LDA run on ScCoAl5 (P4/mmm), neutral Al-on-Sc antisite, 28-atom cell finished: mean density of states in a window of roughly ±0.4 eV centred on EF = 0.396 states/eV per atom
PBEsol run on Pb3CdTe4 (lead cadmium telluride) (R-3m, rhombohedral), (11-20) facet, 11.2 Å thick finished: calculated lowest direct band-gap energy E_dir = 0.689 eV